* ordered Ga₀.₅In₀.₅N (C2/m): PBEsol mean distance d_avg of the 6 nearest atoms from the Ga site 2.185 Å
* ordered Sc₀.₈Ga₀.₂N (C2/m): PBE mean distance d_avg of the 6 nearest atoms from the Ga site 2.222 Å
* YSc₄GaN₆ (yttrium scandium gallium nitride) (Cm): r2SCAN mean distance d_avg of the 6 nearest atoms from the Ga site 2.263 Å
* ordered Sc₀.₇₅Ga₀.₂₅N (C2/m): r2SCAN mean distance d_avg of the 6 nearest atoms from the Ga site 2.203 Å
* ordered Sc₀.₅Ga₀.₅N (C2/m): PBE mean distance d_avg of the 6 nearest atoms from the Ga site 2.188 Å
* YGa₃N₄ (yttrium gallium nitride) (C2/m): PBE mean distance d_avg of the 6 nearest atoms from the Ga site 2.229 Å
* Cu₂GaAlO₄ (copper gallium aluminum oxide) (P2/m): PBE mean distance d_avg of the 6 nearest atoms from the Ga site 2.008 Å
* Ga2ScInN4 (P2/m): r2SCAN mean distance d_avg of the 6 nearest atoms from the Ga site 2.154 Å
* ScCu₂GaO₄ (scandium copper gallium oxide) (C2/m): PBEsol mean distance d_avg of the 6 nearest atoms from the Ga site 2.014 Å
* YGa₅N₆ (yttrium gallium nitride) (P2/m): PBEsol mean distance d_avg of the 6 nearest atoms from the Ga site 2.154 Å
* Sc4InGaN6 (Cm): PBEsol mean distance d_avg of the 6 nearest atoms from the Ga site 2.203 Å
* GaScAlInN4 (Cm): PBE mean distance d_avg of the 6 nearest atoms from the Ga site 2.163 Å
* Y2GaInN4 (Cm): PBE mean distance d_avg of the 6 nearest atoms from the Ga site 2.349 Å
* Ga₂ScIn₃N₆ (gallium scandium indium nitride) (C2): r2SCAN mean distance d_avg of the 6 nearest atoms from the Ga site 2.197 Å
* Sc₄Ga₃N₇ (scandium gallium nitride) (C2/m): r2SCAN mean distance d_avg of the 6 nearest atoms from the Ga site 2.164 Å
* Ga₂GeSiO₇ (Cm): PBEsol mean distance d_avg of the 6 nearest atoms from the Ga site 2.030 Å